Calculated properties

Ta4Ni3(10-11) slab [P6/mmm], no spin; PBEsol; work function Φ: 3.83 eV
SrCa3Ni4(SO4)8 [C2]; r2SCAN+U; elastic shear modulus: 39 GPa; Young's modulus E: 98 GPa
Ti3B4 [Immm], dilute P solute; PBEsol; E_sol(P): -1.97 eV; P solution enthalpy at saturation: 1.26 eV; volume change per P solute atom: 5.5 Å3
ZnInAsTe [Pmn2_1]; HSE06; theoretical Eg^dir: 1.24 eV; theoretical Eg^SOC: 1.03 eV
MgCuSn [F-43m]; r2SCAN; bulk modulus B0: 73 GPa
MoTeSe [P-3m1]; HSE06+D3; theoretical bandgap: 0.66 eV
ordered Ba0.5Sr0.5O(100) slab [I4_1/amd]; r2SCAN; surface energy γ: 0.45 J m⁻²
PbMg8Cd15S24(10-1) slab [P1]; r2SCAN; surface energy γ: 0.45 J m⁻²